Computed values

pristine molybdenum (110) substrate, surface Mo atom (bonded to H and 10 Mo; level with the adsorbate-free surface's top heavy atom; one of 2 alike) beside the adsorbed product of the step BH3 → BH2* + H*, θ = 0.89 nm⁻² by r²SCAN on r²SCAN+rVV10 geometries (remark: the product may have lower forms) → Bader charge of Mo (ground state) 0.08 e, Bader charge of Mo (with the core hole, counting its charge) -0.36 e